First-principles data

β-MgMoO4 (C2/m), interstitial H
functional: r²SCAN with HSE06 band edges
emission width at 300 K (hole capture at charge 0): 0.70 eV

Al8Fe4Y (110) (I4/mmm, No. 139), terminated by half a plane of Fe over 2 Al
functional: r2SCAN
moment within spheres of topmost atoms (Fe): 2.76 μB

TaCsB2O6 (110) (Pmn2_1, No. 31), terminated by O (out of BO2) over BO (out of BO2) and 2 O
functional: r2SCAN
outer atoms move out from slab middle (O): 0.82 Å

alpha-quartz SiO2 (P3_221, No. 154), C_Si-N_O complex
functional: r2SCAN
remark: C_Si–N_O(+2) has rearranged away from the named sites
binding energy (positive if they attract) (C_Si(+1) + N_O(+1) → C_Si–N_O(+2)): 1.55 eV

AgBa (001) (Pnma, No. 62), terminated by Ba over Ag
functional: r2SCAN
work function: 2.36 eV

YAlSi (Cmcm), (130) surface, ending in Si over Y
functional: r2SCAN
work function: 3.92 eV

CaSiB2O6 (R-3, No. 148), O_i
functional: r²SCAN with HSE06 band edges
transition level above valence band (+2/+1): 0.60 eV
transition level below conduction band (+2/+1): 7.25 eV
transition level above valence band (+1/0): 0.83 eV
transition level below conduction band (+1/0): 7.03 eV
transition level above valence band (0/-1): 3.45 eV
transition level below conduction band (0/-1): 4.40 eV

Pd5Mg (131) (Cmmm, No. 65), terminated by Pd5Mg over Pd5Mg
functional: r2SCAN
outer atoms move out from slab middle (Pd): -0.03 Å
outer atoms move out from slab middle (Mg): 0.01 Å

Hf2N2S (P-3m1), Hf vacancy, in the growth that favours it most
functional: r²SCAN with HSE06 band edges
formation energy with Fermi level in mid gap: 5.62 eV

Sr3GeO5 (P4/ncc), N on O's site, site 16g at 0.08 0.66 0.4, in the growth that favours it most
functional: r²SCAN with HSE06 band edges
formation energy with Fermi level at valence band top (charge +1): 1.75 eV
formation energy with Fermi level at valence band top (charge 0): 2.48 eV
formation energy with Fermi level at valence band top (charge -1): 3.95 eV

tetragonal perovskite TiBaO3, Mo_i
functional: r²SCAN with HSE06 band edges
remark: further charges may be stable; By its imaginary polar vibration the perfect crystal would distort at 0 K, and these numbers are for the undistorted form
transition level above valence band (+2/+1): 2.80 eV
transition level below conduction band (+2/+1): 0.52 eV

ZrSr2O4 (010) (Pbam, No. 55), terminated by SrO over O, from the bulk band edges
functional: HSE06
electron affinity: 0.02 eV